Simulation summary

| Formula | System | Functional | Remark | 0 K thermochemical threshold energy [eV] |
|---|---|---|---|---|
| THF-loss channel leading to Co(CO)(NO)⁻ in gas-phase DEA to Co(CO)(NO)·THF | thf: tetrahydrofuran | PBE0-D3(BJ)//ωB97X-D3(BJ) | not checked against measurements | -0.53 |
| gas-phase dissociative ionization e⁻ + InCl(NMe2)2 → InCl(NMe2) + NMe2⁺ (rearranged) + 2 e⁻ | - | ωB97M-V//ωB97X-D3(BJ) | not checked against measurements | 7.96 |